DFT results

PdCuZn$_{2}$ in Fm$\bar{3}$m by PBE => net magnetic moment μ 0.0 μB per atom
Tc6Sn2Sb3As9 in C2 by r2SCAN+rVV10 => net magnetic moment μ 0.0 μB per atom
hexagonal LiSrPO$_{4}$ in P6$_{3}$ by r2SCAN+rVV10 => net magnetic moment μ 0.0 μB per atom
LaPd$_{2}$Ge$_{2}$ in I4/mmm by r2SCAN => net magnetic moment μ 0.0 μB per atom